Simulation summary

Task: estimate the optB88-vdW//rev-vdW-DF2 result for PF2(a) → PF(a) + F(a) on the Si-terminated (110) face of Mo3Si (remark: not checked against measurements).
Answer: reaction energy E_rxn, non-interacting separate adsorbates -0.71 eV

Q: What does rev-vdW-DF2 give for the Langmuir–Hinshelwood reaction between MoNI3* and H* giving MoNI2* and HI* on Mo/N-terminated beta-Mo2N(001) (remark: this method puts whole depositions too far uphill; the program warned about an electronic state)?
A: The reaction energy E_rxn, non-interacting separate adsorbates is 1.90 eV.

Q: What does optB88-vdW//rev-vdW-DF2 give for the reaction CHCHCCH* → CHCHC* + CH* on Rh(111) (remark: not checked against measurements)?
A: The reaction energy E_rxn, non-interacting separate adsorbates is -0.07 eV.

Q: What does r2SCAN+rVV10//rev-vdW-DF2 give for CH3N(a) → CH2N(a) + H(a) on HfN(100)-Hf/N (remark: not checked against measurements; the program warned about an electronic state)?
A: The reaction energy E_rxn, non-interacting separate adsorbates is 0.07 eV.

Q: What does optB88-vdW//rev-vdW-DF2 give for the reaction Al(N(CH3)2)3F* → Al(N(CH3)2)2F* + N(CH3)2* on Al/Rh-terminated RhAl(110) (remark: this method puts whole depositions too far uphill)?
A: The reaction energy E_rxn, non-interacting separate adsorbates is -0.46 eV.

Task: estimate the RPBE//r2SCAN+rVV10 result for the etch step (*Si)SiCl3 + *Si-Cl → *Si-*Si + SiCl4(g) (SiCl4 leaving, with a neighbour's Cl; once the site has reacted with 2 Cl2) on Si(100)(2×1)-Cl, one Cl atop each dimer atom (cell area 1.18 nm²) (remark: r2SCAN+rVV10 missed its lab check on desorption; includes the strain of a crowded layer).
Answer: ΔE_rxn including desorption of the products -2.95 eV

Task: estimate the r2SCAN+rVV10 result for the reaction Si-N + NH3 → Si-NH2 + H-N of one molecule with one Si-N bond in SiN:H (Si-rich, amorphous, H content 13 at.%, model Si52N56H16) (at one 1.78 Å bond picked as typical, with the attacked Si bonded to 3 N and 1 Si, and the leaving N to 3 Si at angles of 116° and 122° to the bond) (remark: this method missed its lab check on reaction energies; the glass is a bond-switching model; the attacked bond doesn't fully break).
Answer: energy of the product minus that of the free molecule plus the empty glass 1.51 eV

Q: What does optB88-vdW//rev-vdW-DF2 give for the reaction SiHI2* → SiI2* + H* on Ni-terminated δ-Ni2Si(100) (axes b < a < c) (remark: not checked against measurements; a bond is so stretched that an adsorbate may be little more than its pieces)?
A: The reaction energy E_rxn, non-interacting separate adsorbates is 0.00 eV.

Q: What does r2SCAN+rVV10 give for the reaction C2F3O2* + H* → CF3COOH at a full inhibitor layer of CF3COOH (bound by CF3COOH + OH* → C2O2F3* + H2O; 3.4 per nm²) on amorphous SiO2 with 4.1 OH per nm² (1.45 nm² cell) (remark: this method missed its lab check on layers' densities and losses; one patch of a glass that a learned potential made; the slab has a lower form)?
A: The reaction energy after desorption of the gaseous product is 1.47 eV.

Q: What does r2SCAN+rVV10//rev-vdW-DF2 give for the dissociation step *CH3CH → *CH3 + *CH on the (321) facet of Mo (remark: not checked against measurements)?
A: The reaction energy E_rxn, non-interacting separate adsorbates is -0.92 eV.

Q: What does optB88-vdW//r2SCAN+rVV10 give for the reaction O-H* + CoCp2 → O-Co(C5H5)* + CpH (CoCp2 = bis(cyclopentadienyl)cobalt) on Cu2O(100) with 5.6 bridging OH per nm² (a model of copper's native oxide) (1.43 nm² cell) (remark: not checked against measurements)?
A: The energy of the adsorbed products relative to the separated reactants is -0.17 eV.

Task: estimate the rev-vdW-DF2 result for the reaction Ni(CH3N(CH3)CH2C(CH3)O)(dmap)* → Ni(dmap)* + CH3N(CH3)CH2C(CH3)O* on Ni(111) (dmap: 1-dimethylamino-2-propoxide) (remark: this method puts whole depositions too far uphill).
Answer: reaction energy E_rxn, non-interacting separate adsorbates -0.09 eV